Q: What does PBE0-D3(BJ)//ωB97X-D3(BJ) give for TaCl₃(NSi₂H₆)⁺ formation from gas-phase TaCl₄(NSi₂H₆) (e⁻ + TaCl₄(NSi₂H₆) → TaCl₃(NSi₂H₆)⁺ + Cl + 2e⁻) (remark: not checked against measurements)?
A: The thermochemical threshold E_th(0 K) is 10.25 eV.

Q: What does DD-PBE0 on HSE06 geometries give for a phosphorus-on-nitrogen substitution (P(N)) in hexagonal gallium(III) nitride (charge +1, spin 1/2, about C1 symmetry, nucleus: P with 4 Ga at 2.23 to 2.29 Å, part of the defect and with the most spin) (remark: the isotropic part lacks core polarization)?
A: The isotropic ³¹P hyperfine coupling constant is 24.5 MHz and the b(³¹P) (A∥ = a + 2b) is 135 MHz.

Task: estimate the r2SCAN + T-matrix and Boltzmann transport result for W on Ga's site in zinc-blende GaAs (space group F-43m) (charge +1, 2 unpaired electrons, no free-carrier scattering, 1e20 defects/cm³) (remark: this method missed its lab check on dopants that give free carriers; leaves out scattering by the defect's spin or reorientation).
Answer: κ_lat at 300 K with the defects modeled as pure mass disorder 26.8 W m⁻¹ K⁻¹

Task: estimate the HSE06//r2SCAN+rVV10 result for hydroxylated monoclinic HfO₂(1̄11) at 2.3 terminal and 2.3 bridging OH per 100 Å², after adsorbing 0.8 HCl per 100 Å² (lateral cell area of 1.31 nm²).
Answer: VBM position of the slab on the absolute vacuum scale -7.54 eV and CBM of the slab vs. vacuum -2.00 eV

Q: What does r2SCAN with semicore states give for a Ga atom (bonded to 4 O at 1.81 to 1.89 Å) in amorphous In-Ga-Zn-O (In:Ga:Zn = 2:1:1) (melt-quench model no. 4, without defects) (remark: such values missed their lab check; a learned potential made the glass)?
A: The NQCC C_Q for Ga-71 is 14.8 MHz.

Task: estimate the ωB97M-V/SMD//B3LYP-D4 result for the second intermediate in the aqueous cleavage of the Si-F bond of Si(OSiH3)2(OH)-F (a cluster model of fluorinated SiO2) by water (helped by HF) (3 further explicit waters, etchant at 1 mol/L, associative path; at this point: adduct).
Answer: bond order (Wiberg) of the Si–F linkage to the departing fragment 0.48, IAO charge on the central Si atom 1.91 e and intrinsic atomic orbital (IAO) charge of the departing fluorine -0.65 e

Task: estimate the ωB97M-V with measured sublimation enthalpies and rev-vdW-DF2's formation energy of the solid result for the reaction Ru(acac)3(g) + 2 SiH3Cl(g) → RuSi(s) + 3 CH3CHO(g) + 2 CH3CCH(g) + SiCl2(g) + 3 CO(g) + 7/2 H2(g) (acac: acetylacetonate) (remark: this method missed its lab check).
Answer: Δ_rH(298 K) 6.30 eV

Task: estimate the BEEF-vdW on rescaled rev-vdW-DF2 geometries result for Ag in place of one Ni atom 2.1 Å below the Al/Ni-terminated NiAl(110) surface (remark: the same calculation in rev-vdW-DF2 missed its lab check on pure metals).
Answer: Ag_Ni defect formation energy (μ_Ag from solid Ag, μ_Ni from ferromagnetic bulk Ni) 1.71 eV and energy of segregation from the corresponding site 4.2 Å deep to this site (negative if favorable) -0.18 eV

Q: What does optB88-vdW//rev-vdW-DF2 give for Ru(C₂H₄)Cl(CO)₃* dissociation into RuCl(CO)₃* and C₂H₄* on Ru(0001) (remark: the same calculation in rev-vdW-DF2 missed its lab check; a ligand is bound by another atom than usual; only an estimate, as no saddle converged)?
A: The forward barrier E_a,fwd, referenced to the adsorbed reactant is 0.82 eV.

Q: What does ωB97M-V//ωB97X-D3(BJ) give for the gas-phase DEA channel SiH(NH₂)₃ + e⁻ → SiH(NH₂)₂ + NH₂⁻ (remark: not checked against measurements)?
A: The thermochemical threshold E_th(0 K) is 4.12 eV.

Q: What does r2SCAN+rVV10 give for a Pca2_1 Hf₀.₅Zr₀.₅O₂ (001) slab in vacuum (6 cation layers) (polar axis c, Hf and Zr in alternate planes, at -3% biaxial strain, with 1 × (OH⁻ added on the positive face and H⁺ added on the negative face) per 25 Å² cell) (remark: the same calculation in HSE06 missed its lab check; sensitive to the arrangement of H; the k-mesh can miss a band edge)?
A: The ionisation energy from the bulk band edge (polarisation's positive face) is 6.67 eV and the ionisation energy from the bulk band edge (polarisation's negative face) is 7.30 eV.

Q: What does harmonic transition-state theory on RPBE//rev-vdW-DF2 give for the reaction (Cp)* → cyclo[CCHCHCHCH]* + H* on Si-terminated NbSi2(10-12) (remark: the surface itself rearranges)?
A: The 300 °C reverse rate constant per site at unit coverages, log10(k/s⁻¹) is 5.2.